When a substitutional zinc impurity at the magnesium site in Mg₂Hf₂Ti (I4/mmm) (1 of 10 replaced) is calculated with LDA (remark: doubtful: it includes the strain energy of another functional's geometry), the substitution energy is -0.10 eV.